Simulation summary

ωB97M-V/SMD//B3LYP-D4 run on the second transition state in the aqueous cleavage of the In-O bond of [In(OH)3-OSi(OH)3]⁻ (a cluster model of a silicate of In) by HF, 3 further explicit waters, etchant at 1 mol/L, a path on which the metal first binds the new group; at this point: 2 H transfers finished: In-O Wiberg bond order (bond to the leaving group) = 0.30, intrinsic atomic orbital charge on the central In = 1.59 e, intrinsic atomic orbital charge on the leaving O = -1.01 e
ωB97M-V/SMD//B3LYP-D4 run on aqueous species In(OH)F(H2O)–OIn(OH)2(H2O), before any attack on the bond shown by the dash, its lowest tautomer has a proton moved finished: In-O Wiberg bond order (bond to the leaving group) = 0.41, intrinsic atomic orbital charge on the central In = 1.70 e, intrinsic atomic orbital charge on the leaving O = -0.91 e, HOMO energy = -10.816 eV, LUMO energy (may be a diffuse state) = -0.201 eV